DFT results

Calculations on a sheet of In2 Se1 Te1 with HSE06@PBE (remark: doubtful) yield an ionization potential of 5.96 eV.

With revPBE+D3(BJ), we obtain for a sheet of portlandite CaH₂O₂ (1 layer) an ionization potential of 4.82 eV.

With optB88-vdW, we obtain for a sheet of Ge2BiSb3Te8 in Cm (1 layer) (remark: doubtful) an ionization potential of 4.67 eV.

With PBE0@PBE, we obtain for zinc-blende gallium nitride(110) (4.8 Å film) an ionization potential of 6.81 eV. Experimentally, GaN (P63mc) has an ionisation energy of 7.5 eV (p-type; sum of electron affinity and band gap).

Calculations on Al2 P1 Sb1(112̄0) in R3m, #160 (16.6 Å film) with PBE+D3 yield an ionization potential of 4.68 eV.

With PBE, we obtain for Al1 In1 Sb2(112̄0) in R3m, #160 (9.1 Å film) an ionization potential of 4.75 eV.

Calculations on Ca1 F4 Zn1(010) in Cmmm, #65 (14.1 Å film) with PBE0@PBE yield an ionization potential of 10.27 eV.

With LDA, we obtain for the (010) surface of silica (SiO₂) in Cc, #9 (8.8 Å film) an ionization potential of 6.94 eV. Measurements on SiO2 (amorphous) find an ionisation energy of 9.4 eV.

Calculations on the (010) surface of lithium zinc germanate (Li₂ZnGeO₄) in C2/m, #12 (7.3 Å film) with HSE06@PBE yield an ionization potential of 7.22 eV.

With PBEsol, we obtain for rutile tin dioxide(100) in P4₂/mnm, #136 (11.9 Å film) an ionization potential of 8.05 eV. Measurements on SnO2 (P42/mnm) find an ionisation energy of 7.9 eV.

Calculations on the (001) surface of bismuth phosphate (BiPO₄) in Cmcm, #63 (10.8 Å film) with HSE06@PBE yield an ionization potential of 8.27 eV.

With rSCAN, we obtain for a sheet of BN in P-6m2 (4 layers) (remark: doubtful) an ionization potential of 6.17 eV.